Simulation summary

r²SCAN gives a two-dimensional (2D) nanosheet of SnZnSe2 an average nearest-neighbor distance of 2.526 Å, a thickness between the outermost atoms of 3.283 Å, an a of 3.938 Å, a length of lattice vector b of 10.40 Å and a mean distance between the zinc site and the 3 closest atoms of 2.489 Å.
r²SCAN gives Ge2SeTe in Cm, monoclinic (shear strain of +3.6% between the [100] and [010] directions) an average nearest-neighbor distance of 2.653 Å, a shortest Se–neighbor distance in the first coordination shell of 2.604 Å and a distance from Se to its farthest first-shell neighbor of 3.306 Å.